Computed values

compound  system  method  remark  intrinsic coercive field from the path's steepest slope (forward) [MV/cm]  intrinsic coercive field from the path's steepest slope (backward) [MV/cm]
Hf-doped wurtzite Al₀.₇₅Sc₀.₂₅N with Hf on 6.25% of cation sites and charge-compensating vacancies on 2.08% of cation sites  fully relaxed, one Al₃₂Sc₁₂Hf₃N₄₈ SQS, uniform switching through the layered hexagonal (P6_3/mmc) structure  GGA-PBEsol  the same calculation in r2SCAN+rVV10 missed its lab check; real films switch at far lower fields  9.1  8.5
polar orthorhombic (Pca2_1) ZrO₂, Sn on 6.25% of cation sites, uncompensated O vacancies on 3.12% of O sites  zero external stress, single Zr₃₀Sn₂O₆₂ SQS cell, concerted ferroelectric switching by O migration across the cation layers via Pbcm  LDA  the same calculation in r2SCAN+rVV10 missed its lab check; real films switch at far lower fields  12.3  12.3
polar o-Hf₀.₅Zr₀.₅O₂ co-doped on the cation sublattice with In (12.5%) and Ta (12.5%)  zero external stress, single Hf₁₂Zr₁₂In₄Ta₄O₆₄ SQS cell, concerted ferroelectric switching by O migration across the cation layers via Pbcm  LDA  the same calculation in r2SCAN+rVV10 missed its lab check; real films switch at far lower fields  17.7  15.9
Gd,F-codoped polar orthorhombic Hf₀.₅Zr₀.₅O₂ (Pca2₁) with Gd on 3.12% of cation sites and F on 1.56% of anion sites  zero external stress, single Zr₁₆Hf₁₅GdO₆₃F SQS cell, concerted ferroelectric switching by O migration across the cation layers via Pbcm  r²SCAN+rVV10  this method missed its lab check; real films switch at far lower fields  15.2  15.1
Al-doped polar orthorhombic HfO₂ (Pca2₁) with Al on 6.25% of cation sites and charge-compensating vacancies on 1.56% of O sites  Hf₃₀Al₂O₆₃ SQS (one configuration), (111) film strained biaxially by -2%, collective polarization reversal, o-t-o path  r²SCAN  the same calculation in r2SCAN+rVV10 missed its lab check; the polar phase is strongly distorted; the tetragonal structure is distorted; real films switch at far lower fields  21.9  7.5
wurtzite AlN co-doped with Zn (8.33% of cation sites) and Si (8.33% of cation sites)  (0001) thin film, in-plane biaxial strain -3%, one Al₄₀Zn₄Si₄N₄₈ quasirandom supercell, homogeneous ferroelectric switching along the path through the planar h-BN-like configuration  r²SCAN+rVV10  this method missed its lab check; real films switch at far lower fields  55.5  56.4
wurtzite GaN alloyed with Sc at 16.7% of the cation sites  (0001) thin film, in-plane biaxial strain +1%, one Ga₄₀Sc₈N₄₈ quasirandom supercell, homogeneous ferroelectric switching along the path through the planar h-BN-like configuration  r²SCAN+rVV10  this method missed its lab check; real films switch at far lower fields  31.5  31.7
Sb-doped polar orthorhombic Hf₀.₅Zr₀.₅O₂ (Pca2₁) with Sb on 12.5% of cation sites and charge-compensating vacancies on 3.12% of O sites  stress-free, single Hf₁₄Zr₁₄Sb₄O₆₂ special quasirandom structure, collective polarization reversal through the nonpolar tetragonal intermediate  r²SCAN  the same calculation in r2SCAN+rVV10 missed its lab check; real films switch at far lower fields  16.5  8.5
polar o-ZrO₂ co-doped on the cation sublattice with Sc (3.12%) and Ta (3.12%)  zero external stress, single Zr₃₀ScTaO₆₄ SQS cell, concerted ferroelectric switching by O migration across the cation layers via Pbcm  r²SCAN+rVV10  this method missed its lab check; real films switch at far lower fields  13.8  13.8
wurtzite Al₀.₆₇Sc₀.₃₃N alloyed with Y at 8.33% of the cation sites  (0001) thin film, in-plane biaxial strain -1%, one Al₂₈Sc₁₆Y₄N₄₈ quasirandom supercell, homogeneous ferroelectric switching along the path through the planar h-BN-like configuration  LDA  the same calculation in r2SCAN+rVV10 missed its lab check; real films switch at far lower fields  22.6  22.8
titanium-doped HfO₂ in the polar Pca2_1 phase, Ti on 6.25% of cation sites  Hf₃₀Ti₂O₆₄ SQS (one configuration), (001) film strained biaxially by -2%, collective polarization reversal, o-t-o path  LDA  the same calculation in r2SCAN+rVV10 missed its lab check; real films switch at far lower fields  20.0  20.2
wurtzite AlN co-doped with Zn (6.25% of cation sites) and W (2.08% of cation sites)  fully relaxed, one Al₄₄Zn₃WN₄₈ SQS, uniform switching through the layered hexagonal (P6_3/mmc) structure  r²SCAN  the same calculation in r2SCAN+rVV10 missed its lab check; real films switch at far lower fields  28.5  29.7
polar orthorhombic (Pca21) Hf0.5Zr0.5O2 with Ge on 6.25% of the cation sites  (111) film at +2% biaxial strain, one quasi-random Hf15Zr15Ge2O64 cell, uniform polarization reversal with oxygen crossing the cation planes, through Pbcm  r²SCAN+rVV10  this method missed its lab check; real films switch at far lower fields  20.5  17.9
Mn-doped polar orthorhombic Hf₀.₅Zr₀.₅O₂ (Pca2₁) with Mn on 6.25% of cation sites and charge-compensating vacancies on 3.12% of O sites  stress-free, single Hf₁₅Zr₁₅Mn₂O₆₂ special quasirandom structure, collective polarization reversal through the nonpolar tetragonal intermediate  GGA-PBEsol  the same calculation in r2SCAN+rVV10 missed its lab check; real films switch at far lower fields  10.4  6.6
wurtzite AlN alloyed with B at 8.33% of the cation sites  (0001) thin film, in-plane biaxial strain -3%, one Al₄₄B₄N₄₈ quasirandom supercell, homogeneous ferroelectric switching along the path through the planar h-BN-like configuration  LDA  the same calculation in r2SCAN+rVV10 missed its lab check; real films switch at far lower fields  52.2  53.1
Sb-doped polar orthorhombic Hf₀.₅Zr₀.₅O₂ (Pca2₁) with Sb on 6.25% of cation sites and charge-compensating vacancies on 1.56% of O sites  stress-free, single Hf₁₅Zr₁₅Sb₂O₆₃ special quasirandom structure, collective polarization reversal through the nonpolar tetragonal intermediate  LDA  the same calculation in r2SCAN+rVV10 missed its lab check; the tetragonal structure is distorted; real films switch at far lower fields  17.4  6.5
Y-doped polar orthorhombic Hf₀.₅Zr₀.₅O₂ (Pca2₁) with Y on 6.25% of cation sites and charge-compensating vacancies on 1.56% of O sites  (111) film with ε_xx = ε_yy = 0% in the film plane, one Hf₁₅Zr₁₅Y₂O₆₃ SQS supercell, homogeneous reversal via space group Pbcm, O atoms traversing the cation planes  r²SCAN+rVV10  this method missed its lab check; real films switch at far lower fields  17.8  16.4
Sc-doped polar orthorhombic Hf₀.₅Zr₀.₅O₂ (Pca2₁) with Sc on 12.5% of cation sites and charge-compensating vacancies on 3.12% of O sites  unstressed, a single quasi-random Hf₁₄Zr₁₄Sc₄O₆₂ supercell, uniform P reversal in which polar and spacer layers trade places  r²SCAN+rVV10  this method missed its lab check; real films switch at far lower fields  7.7  4.3
wurtzite AlN with Gd on 8.33% of the cation sites  (0001) film at -2% biaxial strain, one quasi-random Al44Gd4N48 cell, uniform polarization reversal through the layered hexagonal structure  LDA  the same calculation in r2SCAN+rVV10 missed its lab check; real films switch at far lower fields  44.3  44.2
germanium-doped ZrO₂ in the polar Pca2_1 phase, Ge on 6.25% of cation sites  Zr₃₀Ge₂O₆₄ SQS (one configuration), (001) film strained biaxially by +2%, collective polarization reversal with role reversal of polar and spacer layers  GGA-PBEsol  the same calculation in r2SCAN+rVV10 missed its lab check; real films switch at far lower fields  23.4  27.9
Gd-doped polar orthorhombic Hf₀.₅Zr₀.₅O₂ (Pca2₁) with Gd on 6.25% of cation sites and charge-compensating vacancies on 1.56% of O sites  (001) film with ε_xx = ε_yy = 0% in the film plane, one Hf₁₅Zr₁₅Gd₂O₆₃ SQS supercell, homogeneous reversal via space group Pbcm, O atoms traversing the cation planes  GGA-PBEsol  the same calculation in r2SCAN+rVV10 missed its lab check; real films switch at far lower fields  17.3  16.8
wurtzite ZnO alloyed with Be at 16.7% of the cation sites  fully relaxed, one Zn₄₀Be₈O₄₈ SQS, uniform switching through the layered hexagonal (P6_3/mmc) structure  r²SCAN  the same calculation in r2SCAN+rVV10 missed its lab check; real films switch at far lower fields  23.4  23.6
wurtzite GaN alloyed with Gd at 8.33% of the cation sites  (0001) thin film, in-plane biaxial strain -1%, one Ga₄₄Gd₄N₄₈ quasirandom supercell, homogeneous ferroelectric switching along the path through the planar h-BN-like configuration  r²SCAN+rVV10  this method missed its lab check; real films switch at far lower fields  45.1  45.1
Ti-doped wurtzite ZnO with Ti on 2.08% of cation sites and charge-compensating vacancies on 2.08% of cation sites  fully relaxed, one Zn₄₆TiO₄₈ SQS, uniform switching through the layered hexagonal (P6_3/mmc) structure  GGA-PBEsol  the same calculation in r2SCAN+rVV10 missed its lab check; real films switch at far lower fields  16.5  17.0